First-principles data

amorphous La0.8Si0.2O1.37N0.15 on GaN was studied in dielectric-dependent PBE0 (remark: a learned potential made the glass), where its calculated electronic band gap of the insulating layer equals 4.67 eV. the 4H-SiC/lanthanum yttrium oxide interface was studied in dielectric-dependent PBE0 (remark: a learned potential made the glass), where its calculated electronic band gap of the insulating layer equals 5.39 eV. the 4H-SiC/Ho0.6Si0.4O1.7 interface was studied in dielectric-dependent PBE0 (remark: a learned potential made the glass; 4f levels left out), where its calculated electronic band gap of the insulating layer equals 6.79 eV. amorphous Al0.6Ge0.4O1.7 on GaN was studied in dielectric-dependent PBE0 (remark: a learned potential made the glass), where its calculated electronic band gap of the insulating layer equals 6.77 eV. Within dielectric-dependent PBE0, the 4H-SiC/Si0.8Ta0.2O2.1 interface (remark: a learned potential made the glass) is found to have a calculated electronic band gap of the insulating layer of 8.24 eV. the gallium nitride/Zr0.9Sn0.1O2 interface was studied in dielectric-dependent PBE0 (remark: a learned potential made the glass), where its calculated electronic band gap of the insulating layer equals 5.15 eV. the 4H-SiC/Hf0.9Be0.1O1.9 interface was studied in dielectric-dependent PBE0 (remark: a learned potential made the glass), where its calculated electronic band gap of the insulating layer equals 6.09 eV. Within dielectric-dependent PBE0, the gallium nitride/Zr0.8Ca0.2O1.8 interface (remark: a learned potential made the glass) is found to have a calculated electronic band gap of the insulating layer of 5.82 eV. Within dielectric-dependent PBE0, the gallium nitride/AlErO3 interface (remark: a learned potential made the glass; 4f levels left out) is found to have a calculated electronic band gap of the insulating layer of 6.38 eV. Within dielectric-dependent PBE0, the gallium nitride/Si0.6Ga0.4O1.8 interface (remark: a learned potential made the glass) is found to have a calculated electronic band gap of the insulating layer of 7.31 eV.